Simulation summary

r2SCAN gives HfNbC2 in P-3m1 a lowest Γ-point phonon frequency excluding acoustic modes (imaginary reported as negative) of 50.71 cm-1. LAK predicts that zinc blende CdTe in F-43m, no. 216 ((001) plane strained biaxially by +2%) has a lowest Γ-point phonon frequency excluding acoustic modes (imaginary reported as negative) of 120.3 cm-1. vdW-DF-C09 predicts that hexagonal Al2 Cu1 Pt1 in P-6m2, no. 187 has a lowest Γ-point phonon frequency excluding acoustic modes (imaginary reported as negative) of 84.37 cm-1. PBEsol predicts that hexagonal diamond Si in P63/mmc has a lowest Γ-point phonon frequency excluding acoustic modes (imaginary reported as negative) of 94.01 cm-1, an average lattice thermal conductivity at 300 K of 98.14 W/mK, a phonon thermal conductivity perpendicular to the c-axis at 300 K of 105.2 W/mK, a lattice thermal conductivity in the c direction at 300 K of 83.93 W/mK and a lattice thermal conductivity (κxx + κyy + κzz)/3 at 300 K with one isotope per element of 102.7 W/mK. When Si (Fd-3m) is measured, the thermal conductivity is 157 W/(m K) (intrinsic, pure) and the thermal conductivity is 150 W/(m K) (bulk). When Si (diamond cubic, Fd-3m) is measured, the thermal conductivity is 150 W/(m K) (300 K). GFN1-xTB (tight binding) predicts that hcp Ru (under an applied pressure of 1.5 GPa) has a lowest Γ-point phonon frequency excluding acoustic modes (imaginary reported as negative) of 160.4 cm-1. PET-OMAD-S (machine-learned potential) gives rhombohedral In1 N4 Sc2 Y1 in R-3m, no. 166 a lowest Γ-point phonon frequency excluding acoustic modes (imaginary reported as negative) of 101.2 cm-1, an average lattice thermal conductivity at 300 K of 9.431 W/mK, a phonon thermal conductivity perpendicular to the c-axis at 300 K of 10.58 W/mK, a lattice thermal conductivity in the c direction at 300 K of 7.129 W/mK and a lattice thermal conductivity (κxx + κyy + κzz)/3 at 300 K with one isotope per element of 9.435 W/mK. PBEsol gives CaC2-type SrC2 a lowest Γ-point phonon frequency excluding acoustic modes (imaginary reported as negative) of 194.7 cm-1. SevenNet-0 (machine-learned potential) predicts that trigonal C2 Hf1 Ta1 in P-3m1, no. 164 has a lowest Γ-point phonon frequency excluding acoustic modes (imaginary reported as negative) of 57.50 cm-1.